Calculated properties

With RPBE on r2SCAN geometries, we obtain for Mg on Cu's site at the top of the slip by 1/2[1-10] on (110) in Cu (space group Fm-3m) (remark: not checked against measurements) an E_seg at the site nearest the fault plane, negative for binding of -0.083 eV and an E_seg at the most stable site near the fault, negative for binding of -0.102 eV.